First-principles data

r²SCAN run on LiGa2Ge2 (P3m1) finished: E_f = -0.1 eV/atom
HSE06+D3 run on ZrS2 (P-3m1) finished: E_f = -1.8 eV/atom [observed: formation enthalpy -577.4 kJ/mol (hexagonal, 298 K)]
r²SCAN run on HgSi3C3 (Pm-3n) finished: E_f = 0.2 eV/atom
r²SCAN+rVV10 run on Cs4Li2WNiAs4 (I222) finished: E_f = -0.5 eV/atom
r²SCAN run on Ti3W2ReSi12 (P2) finished: E_f = -0.4 eV/atom
r²SCAN+rVV10 run on BaAu2SiSe4 (I222) finished: E_f = -0.8 eV/atom
r²SCAN run on YScO2(O2) (Cm) finished: E_f = -3.2 eV/atom
r²SCAN run on CsAlSi16 (Fd-3m) finished: E_f = 0.0 eV/atom
r²SCAN+rVV10 run on Sr4HfSb4 (P-43n) finished: E_f = -1.1 eV/atom
r²SCAN run on CaThSe2 (R-3m) finished: E_f = -1.9 eV/atom
r²SCAN run on CaCd2 (P6_3/mmc) finished: E_f = -0.4 eV/atom
r²SCAN+rVV10 run on AuSn2 (P-3m1) finished: E_f = -0.1 eV/atom [observed: AuSn2 (ε, orthorhombic, Pbca): formation enthalpy -42.5 kJ/mol]
r²SCAN run on InHf4S7 (R-3m) finished: E_f = -1.6 eV/atom
r²SCAN+rVV10 run on Sr2YSb3Te8 (C2/m) finished: E_f = -0.9 eV/atom
r²SCANh run on tetragonal Al2S3 finished: E_f = -1.3 eV/atom [observed: Al2S3 (P61): formation enthalpy -724 kJ/mol (single crystal, 298 K)]
r²SCAN+rVV10 run on Bi3W4P3S8 (P3) finished: E_f = -0.5 eV/atom
HSE run on Ba2Pb (P6_3/mmc) finished: E_f = -0.6 eV/atom [observed: Ba2Pb (Pnma): formation enthalpy -201 kJ/mol]
r²SCAN+rVV10 run on LiGeNbO5 (Pnma) finished: E_f = -2.5 eV/atom
r²SCAN+rVV10 run on Al2WSiON4 (P6_3mc) finished: E_f = -1.6 eV/atom
r²SCAN run on In6SnO7(OH)7 (P1) finished: E_f = -1.5 eV/atom
r²SCANh run on PbLaGaTiO6 (R3) finished: E_f = -2.8 eV/atom
GGA-PBEsol run on YTh3C2As2 (R-3m) finished: E_f = -0.9 eV/atom
HSE run on BaWO3F2 (Pmn2_1) finished: E_f = -2.9 eV/atom
r²SCAN+rVV10 run on CaGe2P2 (R-3m) finished: E_f = -0.5 eV/atom
r²SCAN run on MgSc7N8 (Fm-3m) finished: E_f = -1.9 eV/atom
r²SCAN run on Lu4Mo5Re3 (R-3m) finished: E_f = -0.1 eV/atom
r²SCAN run on CdZnI4 (P-43n) finished: E_f = -0.7 eV/atom
r²SCAN+rVV10 run on CsAu5Ga8 (P4/mmm) finished: E_f = -0.2 eV/atom
r²SCAN run on Ti3Po2O10 (C2/c) finished: E_f = -2.4 eV/atom
r²SCAN run on Sr2AlRhO6 (Cm) finished: E_f = -2.4 eV/atom
r²SCAN run on Ti4Zn2N (Fd-3m) finished: E_f = -0.7 eV/atom
r²SCAN+rVV10 run on InSiTe3 (P-31m) finished: E_f = -0.3 eV/atom